DFT results

When a Mg-on-Hf substitution adjacent to a C-on-O substitution (Mg_Hf–C_O) in monoclinic HfO2 (C1-symmetric defect at the 3-fold O site, q = +2) is calculated with HSE06 at r²SCAN's lattice, the average C–O bond length over 2 bonds to the defect C is 1.308 Å.

We ran PBEsol at r²SCAN's lattice on a C-on-O substitution adjacent to a Be-on-Ga substitution (C_O–Be_Ga) in monoclinic Ga2O3 (net charge +3, Ga and O sites with coordination numbers 6 and 4 respectively, near-Cs geometry of C1 symmetry) and found that its average C–O bond length over 2 bonds to the defect C is 1.289 Å and its shortest Be–O bond length at the defect is 1.572 Å.

We ran PBEsol at r²SCAN's lattice on C on O's site next to C on Si's site in alpha-quartz SiO2 (P3221) (charge +1, C1 symmetry) and found that its average C–O bond length (2 bonds) for the defect C atom closer to its nearest O is 1.289 Å and its d(C–O) (3rd shortest bond at the defect) is 1.335 Å.

When a C-on-O substitution (C_O) in corundum (Al2O3) (defect charge +3, C1 point symmetry) is calculated with HSE06 at r²SCAN's lattice, the average C–O bond length over 2 bonds to the defect C is 1.417 Å.

When a C-on-O substitution (C_O) in cubic In2O3 (defect charge +2, C1 point symmetry) is calculated with HSE06 at r²SCAN's lattice, the average C–O bond length over 2 bonds to the defect C is 1.277 Å.